[ωB97M-V//ωB97X-D3(BJ)] formation of the WHF⁺/F⁻ ion pair in electron collisions with free WHF₂ molecules (remark: not checked against measurements; a ground state's spin is unsure): thermodynamic energy threshold E_thr at 0 K = 10.82 eV
[RPBE on rescaled r²SCAN geometries] Ag in Fm-3m, free-standing 0.95 nm thick (111) film, 4 atomic layers, 300 K, current along [1-21] (remark: not checked against measurements): ballistic conductance divided by width (Gb/W) = 10.7 G₀/nm, specific ballistic conductance Gb/A = 0.852 ×10¹⁵ S/m², ballistic conductance per unit area relative to bulk = 1.03, conductivity relative to bulk at the same constant relaxation time = 1.00
[r2SCAN] amorphous 1:3:2 indium-gallium-zinc oxide, O atom (bonded to 1 In and 3 Zn; 3.70 Å from the defect) at interstitial H (charge +1; as a hydroxyl; nearest metals Zn at 2.5 Å, In at 2.7 Å, Zn at 2.8 Å, Ga at 3.0 Å and Zn at 3.0 Å) (remark: not checked against measurements; a learned potential made the glass; without the cell's charged background, about 0.2 eV higher per unit of positive charge; with the core hole its sign may differ): O 1s BE shift (initial state only) vs. mean O BE of the defect-free film = 0.19 eV, initial-state chemical shift of the O 1s XPS binding energy from the same atom's defect-free value = 0.45 eV
[HISS] an O dangling bond (backed by three Hf) near the interface of amorphous HfO2 on monolayer WS2, 1.9 Å into the amorphous HfO2 from interface 1 (remark: one site in one model; one charge is only metastable; the glass itself may hold the carrier; the same calculation in HSE06 missed its lab check): Et − EV (0/-1, ML WS₂) = -0.49 eV
[transition-state theory on CCSD(T)//PBE0-D3(BJ)] gas-phase reaction AsMe3 + HF → AsMe2F + CH4 (remark: not checked against measurements; the barrier from the reactants' complex may be much higher): base-10 logarithm of the per-molecule reaction rate in s⁻¹ at 200 °C and p(co-reactant) = 100 Pa = -20.6, base-10 logarithm of the per-molecule reaction rate in s⁻¹ at 300 °C and p(co-reactant) = 100 Pa = -16.4, base-10 logarithm of the per-molecule reaction rate in s⁻¹ at 400 °C and p(co-reactant) = 100 Pa = -13.4
[RPBE on r²SCAN+rVV10 geometries] Au (single atom) / free-standing pristine 1L 1H-WS₂ (remark: the same calculation in r2SCAN+rVV10 missed its lab check): maximum binding energy over all sites, relative to the free atom (positive = bound) = 0.25 eV, transition-state energy for penetration relative to the free atom = 7.73 eV
[HSE06 (partly with r²SCAN force constants) + T-matrix and Boltzmann transport] BN in F4̄3m, H on the N site (H_N), charge state +2, free-carrier scattering neglected, defect concentration 1 × 10²⁰ cm⁻³ (remark: the same calculation in r2SCAN missed its lab check on dopants that give free carriers; from a small supercell, whose images affect the defect strongly; rough, as a distortion around the defect is nearly unstable): mean rate of pure mass-difference scattering of phonons by defects at 3 THz = 0.022 ns⁻¹, mean rate of pure mass-difference scattering of phonons by defects at 4 THz = 0.068 ns⁻¹, mean rate of pure mass-difference scattering of phonons by defects at 6 THz = 0.33 ns⁻¹, mean rate of pure mass-difference scattering of phonons by defects at 8 THz = 1.0 ns⁻¹, mean rate of pure mass-difference scattering of phonons by defects at 12 THz = 4.4 ns⁻¹, mean rate of pure mass-difference scattering of phonons by defects at 16 THz = 16 ns⁻¹
[r²SCAN-D4//ωB97X-D3(BJ)] pre-reactive complex in the gas-phase reaction of WF₆ with Si(OSiH₃)₃ to give WF₅ and SiF(OSiH₃)₃, doublet; second reactant: a molecular model of an E′ centre, which is a threefold Si with an unpaired electron; surface modeled: silica (remark: not checked against measurements; strong spin-orbit coupling is left out): H(298 K) − ΣH(free reactants, 298 K) = -14.1 kJ/mol
[HSE06 on r²SCAN geometries] amorphous InGaZnO₄, Ga atom (bonded to 4 O; 3.71 Å from the defect) at an O vacancy (charge +2; the missing O was bonded to 1 In, 1 Ga and 1 Zn; nearest metals Ga at 2.1 Å, Zn at 2.1 Å, In at 2.5 Å, Ga at 3.0 Å and Zn at 3.4 Å) (remark: such values missed their lab check; a learned potential made the glass): C_Q (e²qQ/h) of ⁷¹Ga = 18.2 MHz
[r²SCAN-D4//ωB97X-D3(BJ)] protonolysis reaction AlCl₃(g) + HI(g) → AlCl₂I(g) + HCl(g): enthalpy of reaction at 298 K = 13.6 kJ/mol
[LAK + Boltzmann transport with a constant mean free path] monoclinic TaS3 in P21/m, r2SCAN structure, axes b < a < c (remark: the same calculation in r2SCAN missed its lab check; without dispersion, so weakly bound layers or chains may lie too far apart; a component's sign depends on the scattering that is assumed; so anisotropic that a polycrystal's value can lie far from the mean; numerically unsure, as it hardly conducts in one direction): ordinary Hall coefficient R0 in the weak-field limit at 295 K, averaged over directions (negative for electron-like carriers) = -23.7 ×10⁻¹⁰ m³/C
[RPBE] IrO₂ in P4₂/mnm, rutile-type: a-axis lattice constant = 4.567 Å, unit cell dimension c = 3.192 Å; vs expt.: a = 4.5, c = 3.15 Å (C4 (rutile) type)
[r²SCAN+rVV10] isolated Ir adatom on W(110) under 3% biaxial compressive strain: shortest distance to an W atom at the most stable adsorption site = 2.43 Å, Δz from the clean surface's topmost atom, at the most stable binding site = 1.87 Å, Bader charge at the preferred adsorption site = -0.85 e, absolute Hirshfeld spin moment of the adatom at its most stable site = 0.00 μ_B
[r²SCAN+rVV10] clean Cu(111) surface, reaction Ru(tmm)(CO)3 → Ru(tmm)(CO)2* + CO* (Ru(tmm)(CO)3 = tricarbonyl(trimethylenemethane)ruthenium) at a full inhibitor layer of aniline (bound by aniline → C6H6N* + ½ H2; 5.4 per nm²), 1.48 nm² surface unit cell (remark: a surface atom is drawn up, over an unknown barrier; an unconfirmed saddle): Bader atomic charge of the Cu atom taking part in the reaction, at the transition state = 0.61 e, Bader atomic charge of the Ru atom taking part in the reaction, at the transition state = 0.75 e, Bader atomic charge of the C atom taking part in the reaction, at the transition state = 1.02 e
[BEEF-vdW + harmonic transition-state theory on rescaled rev-vdW-DF2 geometries and vibrations] outward diffusion of O at the Al/Co-terminated CoAl(110) surface, 1.5 O atoms/nm², from its most stable site 2.15 to 4.3 Å deep to that up to 2.15 Å deep (remark: not checked against measurements; almost no barrier, so only a formal rate): base-10 logarithm of the rate constant in s⁻¹ at 200 °C = 12.9, base-10 logarithm of the rate constant in s⁻¹ at 300 °C = 12.9, base-10 logarithm of the rate constant in s⁻¹ at 400 °C = 12.9
[r²SCAN+rVV10] O-adsorbed Ge(100) (θ = 9.4 O/nm², clean starting surface: p(2×2), buckled dimers), surface unit cell of 1.28 nm² (remark: a rebuilt layer, which a real surface needn't reach): avg. Bader charge of added O (bonded to 2 Ge, ≥1 of them > 0.6 Å above it) = -1.27 e, d_avg(O–Ge) for introduced O bound to 2 Ge (the highest of them more than 0.6 Å above that O) = 1.802 Å
[HSE06 on r²SCAN geometries] amorphous Ga₂O₃, interstitial H (charge 0; as a hydroxyl; nearest metals Ga at 2.1 Å, Ga at 2.5 Å, Ga at 2.6 Å, Ga at 3.0 Å and Ga at 3.0 Å) (remark: not checked against measurements; a learned potential made the glass; it may ionize in a larger cell; this form is never the stable one in HSE06): RMS field spread σB of the whole In, Ga and H EPR hyperfine pattern about its center of gravity = 107.7 mT, standard deviation of the complete electron paramagnetic resonance line shape from hyperfine coupling to all indium, gallium and hydrogen nuclei but the single largest contributor = 7.9 mT, spin-density participation ratio normalised to a cell of about 180 atoms = 0.026
[HSE06] oxygen vacancy near the interface of (0001)-oriented GaN with Al₂O₃, Al₂O₃/GaN interface #2 (N-polar, (0001̄)), 1.1 Å on the amorphous Al₂O₃ side, bonded to 3 Al (remark: one site in one model; a nearby site is lower; a lower state of another sort isn't counted; a lower structure may be missing; this method missed its lab check): thermodynamic charge-state transition energy (+2/+1) from the valence band top of GaN = 1.23 eV, energy from the +2/+1 defect transition level up to the GaN CBM = 1.98 eV, Et − Ev (+2/+1), a-Al₂O₃ = 2.55 eV, (+2/+1) charge transition level below the CBM of amorphous Al₂O₃ = 2.89 eV
[rev-vdW-DF2] α-quartz SiO₂(0001) slab with a geminal hydroxyl coverage of 9.7 OH/nm², ordered monolayer of the silanetriol C11H26O4Si (O-H* + R-Si(OH)3 → O-Si(OH)2R* + H2O, R = 11-hydroxyundecyl), molecular coverage 3.25 nm⁻², 2 per periodic cell (remark: this kind of calculation missed its lab check; such tilts were far too large; the silanes aren't cross-linked; includes a rearrangement of the surface): average chain tilt angle with respect to the surface normal = 54 degrees
[r²SCAN-D4//ωB97X-D3(BJ)] gas-phase electron-impact dissociative ionization e + ClCN → CN⁺ + Cl + 2e, parent molecule: cyanogen chloride: thermodynamic energy threshold E_thr at 0 K = 18.35 eV
[r²SCAN+rVV10] Ti-doped monoclinic HfO₂ (P21/c) with 6.25% of cation sites substituted, in-plane cell vectors of the polar phase's (001) plane scaled by -2% biaxial strain, own orientation of lowest energy, one special quasi-random Hf₃₀Ti₂O₆₄ cell (remark: not checked against measurements): average clamped static dielectric constant = 17.6, static permittivity normal to the film at fixed strain, with its long axis along the film's normal and its twofold axis in the film's plane = 15.0, mean optical dielectric constant = 4.75, minimum principal value of the static relative permittivity tensor at fixed strain = 14.4, intermediate principal static κ at fixed strain = 18.7, maximum principal value of the clamped static dielectric tensor (constant strain) = 19.7
[r²SCAN + dilute-defect thermodynamics] WSi₂ in I4/mmm, W monovacancy (V_W) (remark: not checked against measurements): E_f,eff (low T, stoichiometric composition) = 2.06 eV
[DD-r²SCAN] wurtzite ZnO in P63mc, interstitial N, net spin 0 μB at charge +3 and 1 μB at charge +2 (remark: the same atoms are lower as another defect; one charge is never the lowest (negative U); such values missed their lab check): 0 K emission peak width (FWHM) for capture of a CBM electron by the +3 charge state = 0.49 eV
[PBEsol] P solute at the (112̄3)[11̄00] symmetrical tilt grain boundary in hcp Ru, one impurity atom per 0.83 nm² (remark: only its sign in r2SCAN was checked against measurements): solute-induced change in the work of separation per solute atom in the Rice-Wang model, lowest-energy site on either fracture surface (negative = embrittling) = -1.51 eV
[ωB97M-V/SMD//B3LYP-D4 with no outer waters] MoO₂F₄²⁻ (aq), singlet octahedral complex: minimum Mo–F Wiberg bond order = 0.37, maximum Mo–F Wiberg bond index = 0.53, Mo–O(oxo) WBI = 1.68
[optB88-vdW//rev-vdW-DF2] CH₃OH* → CH₂OH* + H* on the Si-terminated CoSi₂(111) surface (remark: not checked against measurements): reaction energy with each species adsorbed separately = 0.20 eV
[rev-vdW-DF2] aminated monoclinic HfO2(001), with 3.8 bridging NH2 and 3.8 bridging OH per nm², band of the O-H stretch of hydrogen-bonded OH bonded to two Hf (4 modes per cell), 1.1 nm² cell (remark: not checked against measurements): IIR per cell (E ⊥ surface) = 4.7 km/mol
[rev-vdW-DF2] TS geometry for migration of atomic oxygen into the Al₃Ti(110) surface terminated by Al, between the most favorable site in the first 2.15 Å below the surface and the most favorable one 2.15–5 Å down, 1.4 O atoms/nm²: Δz of O from the topmost clean-surface atoms (positive outward) = -3.01 Å, minimum O–Al interatomic distance = 1.82 Å, minimum O–Ti interatomic distance = 1.88 Å, q_Bader(O) = -1.64 e
[r²SCAN+rVV10//rev-vdW-DF2] the reaction Mo(C6H6)* + O* → Mo* + cyclo[CH(O)CHCHCHCHCH]* on Mo(111) (remark: this method puts whole depositions too far uphill): reaction energy with each species adsorbed separately = 1.61 eV
[r²SCAN+rVV10 + harmonic transition-state theory on rescaled rev-vdW-DF2 geometries and vibrations] H diffusion away from the bulk at the Si-terminated NiSi₂(111) surface, 2.0 H/nm², subsurface (≤ 2.58 Å deep) → surface, most stable site of each, w/o tunneling (remark: not checked against measurements): base-10 logarithm of the rate constant in s⁻¹ at 200 °C = 10.8, base-10 logarithm of the rate constant in s⁻¹ at 300 °C = 11.2, base-10 logarithm of the rate constant in s⁻¹ at 400 °C = 11.6
[r²SCAN+rVV10 on rev-vdW-DF2 geometries] adsorbate-free TiN(100), ordered monolayer of the carboxylic acid C13H10O2 (R-COOH → RCOO* + ½ H2, R = biphenyl-4-yl), molecular coverage 4.48 nm⁻², 2 per periodic cell (remark: not checked against measurements): ΔE_rxn per molecule (vs uncoated surface + gas, negative if favourable) = -3.26 eV, work function Φ of the uncoated substrate = 2.78 eV
[r²SCAN+rVV10] wurtzite GaN with 16.7% Y on the cation sublattice, zero external stress, random alloy modelled by one Ga₄₀Y₈N₄₈ SQS: volume per cation = 24.51 Å3, c/a axial ratio = 1.597, average internal parameter u = 0.3821